Simulation summary

[PBEsol ΔSCF on r²SCAN+rVV10 geometries] hydroxyl-terminated α-Al2O3(0001) at a bridging OH coverage of 15.3 nm⁻², F atom (bonded to Si; accepting an H bond from O; one of 2 alike) of intact adsorbed SiF2, adsorption density 0.73 nm⁻² (remark: its lab check passed, but had no case like this): E_B(F 1s) (adsorbate-free surface E_vac = 0, calibrated to one experimental line) = 689.96 eV
[r²SCAN+rVV10] N2H4 adsorbed on H-terminated Si(100)-(2×1) with one H per dimer atom, molecular adsorption, coverage 0.85 nm⁻²: E_def(surface) = 0.01 eV, adsorbate strain energy (distortion/interaction analysis) = -0.01 eV, E_int between the deformed adsorbate and surface = -0.31 eV, ΔE_c,nl on adsorption (nonlocal dispersion term) = -0.16 eV, adsorption-induced change in zero-point energy = 0.03 eV, highest harmonic vibrational frequency of the adsorbate = 3532 1/cm
[DFT-r2SCAN] monoclinic HfO2 in P21/c, substitutional S impurity at the O site next to a substitutional N impurity at the O site, q = +1, 3-fold coordinated O site, host O–Hf bond lengths 2.04–2.14 Å (remark: such values missed their lab check): defect-induced change in the 1s binding energy of one oxygen atom 3.5 Å from the center of the defect (initial-state model, relative to the perfect crystal) = 0.42 eV, defect-induced change in the 1s binding energy of one oxygen atom 3.7 Å from the center of the defect (initial-state model, relative to the perfect crystal) = 0.52 eV, initial-state ΔE_B(O 1s), defective minus perfect crystal, for a single atom 3.9 Å from the defect centre (lower signed value of 2 site types there) = 0.28 eV, initial-state O 1s core-level shift (CLS, binding-energy scale) from pristine bulk for one atom in the shell 3.9 Å from the defect center, higher in value of the shell's 2 site classes = 0.39 eV, defect-induced change in the 1s binding energy of one oxygen atom 4.0 Å from the center of the defect (initial-state model, relative to the perfect crystal) = 0.13 eV, defect-induced change in the 1s binding energy of one oxygen atom 4.7 Å from the center of the defect (initial-state model, relative to the perfect crystal) = 0.39 eV
[r²SCAN+rVV10] Br adsorbed on clean RuAl(110), coverage 8.0 nm⁻², removal of one surface atom as RuBr4(g), cell area 1.00 nm² (remark: not checked against measurements; an upper bound; r2SCAN+rVV10's magnetism here may be an artefact): lowest-energy removal cost among the sites examined, any ligands taken off the surface = 8.19 eV
[r²SCAN (VASP)] Ge in Fd-3m, interstitial Pt at the extrinsic stacking fault on (111), charge state 0 (remark: not checked against measurements): E_seg at the lowest-energy site in or beside the fault (negative means bound) = -0.170 eV
[r²SCAN+rVV10] wurtzite Al0.67Sc0.33N with 2.08% Ca and 2.08% Hf on the cation sublattice, zero stress, one Al30Sc16HfCaN48 special quasirandom structure (SQS) (remark: not checked against measurements): lattice parameter a = 3.289 Å, c = 5.000 Å
[HSE06 on r²SCAN+rVV10 geometries] AlN:In (layered hexagonal, planarity enforced, 25% of all cation sites, alternate (0001) planes doped), fully relaxed Al36In12N48 supercell (remark: not checked against measurements): ΔE_v relative to wurtzite (anion alignment) = 0.53 eV, shift of the conduction band minimum from its wurtzite-phase value, referenced to the anions = 0.32 eV
[transition-state theory on HSE06-D3(BJ)//r²SCAN+rVV10 with a ωB97M-V cluster correction] β-Si3N4(0001) (NH2: 6.0 nm⁻², NH: 6.0 nm⁻²), etch step (*N)SiF3 + MeOH(g) → *NH + SiF3(OCH3)(g) (MeOH breaking the last Si-N back bond; once the site has reacted with 2 HF; the site also has a dative bond), in-plane cell area of 1.50 nm² (remark: r2SCAN+rVV10 missed its lab check on barriers; the reference surface relaxed to a lower form): base-10 logarithm of the reaction rate in s⁻¹ per unoccupied site, starting from the gaseous reactant at 1 Torr and 25 °C = -7.8, base-10 logarithm of the reaction rate in s⁻¹ per unoccupied site, starting from the gaseous reactant at 1 Torr and 250 °C = -4.2, base-10 logarithm of the reaction rate in s⁻¹ per unoccupied site, starting from the gaseous reactant at 1 Torr and 600 °C = -2.0, log10 k (k in s⁻¹, reaction from the adsorbed state, 25 °C) = -5.8, log10 k (k in s⁻¹, reaction from the adsorbed state, 250 °C) = 1.3, log10 k (k in s⁻¹, reaction from the adsorbed state, 600 °C) = 5.1